{"compound": "hexagonal C6Co4Lu5Ni15", "space_group": "P6/mmm", "method": "PBE", "ΔH_f [eV/atom]": -0.14}
{"compound": "rhombohedral Al4InP5", "space_group": "R3m", "method": "SCAN", "ΔH_f [eV/atom]": -0.65}
{"compound": "Na2PbSn", "space_group": "P63/mmc", "method": "BLYP", "ΔH_f [eV/atom]": -0.19}
{"compound": "orthorhombic Ba2O6SnTi", "space_group": "Pmm2", "method": "PBE", "ΔH_f [eV/atom]": -2.63}
{"compound": "monoclinic NbTaW2", "space_group": "C2/m", "system": "ordered C2/m structure with 44% unlike-atom pairs", "method": "SCAN", "remark": "doubtful: it includes the strain energy of another functional's geometry", "ΔH_f [eV/atom]": -0.04}
{"compound": "monoclinic Ba4Cl7I", "space_group": "Pm", "method": "vdW-DF-cx", "ΔH_f [eV/atom]": -2.87}
{"compound": "hexagonal NbSi2Ti", "space_group": "P-6m2", "method": "PBE", "ΔH_f [eV/atom]": -0.40}
{"compound": "trigonal C2PbTl2", "space_group": "P-3m1", "method": "rev-vdW-DF2", "ΔH_f [eV/atom]": 1.48}
{"compound": "hexagonal Cl2IRb3", "space_group": "P-6m2", "method": "PBE", "remark": "doubtful: it includes the strain energy of another functional's geometry", "ΔH_f [eV/atom]": -1.78}
{"compound": "Y6InC2Pb", "space_group": "P4/mmm", "method": "PET-OMAD-S (machine-learned potential)", "ΔH_f [eV/atom]": -0.64}
{"compound": "SiC", "space_group": "Cm", "method": "PBEsol", "ΔH_f [eV/atom]": 0.19, "expt.": "SiC (cubic, beta, F-43m): formation enthalpy -65.3 kJ/mol, or -0.338 eV/atom (298.15 K)"}
{"compound": "hexagonal Al3Ir", "space_group": "P-6m2", "method": "PBEsol", "ΔH_f [eV/atom]": -0.29}
{"compound": "rhombohedral C5Si4Sn", "space_group": "R3m", "method": "PBEsol", "remark": "doubtful: it includes the strain energy of another functional's geometry", "ΔH_f [eV/atom]": 0.05}
{"compound": "monoclinic Ge3N8Si3", "space_group": "Pm", "method": "WC", "ΔH_f [eV/atom]": -0.78}
{"compound": "trigonal MoNbP4Ta2", "space_group": "P3m1", "method": "r2SCAN", "ΔH_f [eV/atom]": -0.94}
{"compound": "trigonal CdMg2O4Zn", "space_group": "P3m1", "system": "ordered P3m1 structure with 10% unlike-atom pairs", "method": "r2SCAN", "ΔH_f [eV/atom]": -2.13}
{"compound": "orthorhombic BaClCsI2", "space_group": "Pmmm", "method": "revTPSS", "remark": "doubtful: it includes the strain energy of another functional's geometry", "ΔH_f [eV/atom]": -1.97}
{"compound": "AgNiAsO4", "space_group": "Cmcm", "method": "PBE+U", "ΔH_f [eV/atom]": -1.27}
{"compound": "trigonal Ge2O8PbSi", "space_group": "P3m1", "method": "PBEsol", "ΔH_f [eV/atom]": -1.51}
{"compound": "trigonal CdHg3S2Se2", "space_group": "P3m1", "method": "PET-OMAD-S (machine-learned potential)", "ΔH_f [eV/atom]": -0.28}
{"compound": "hexagonal GeO4Si", "space_group": "P-6m2", "method": "PBE", "ΔH_f [eV/atom]": -2.14}
{"compound": "trigonal Al4SSe3", "space_group": "P3m1", "method": "PBE+D3(BJ)", "ΔH_f [eV/atom]": -0.71}
{"compound": "monoclinic AlLu4NbO10", "space_group": "Cc", "method": "SevenNet-0+D3(BJ) (machine-learned potential)", "ΔH_f [eV/atom]": -3.35}
{"compound": "rhombohedral AlFeO6Sc2", "space_group": "R3", "method": "PBEsol", "ΔH_f [eV/atom]": -2.87}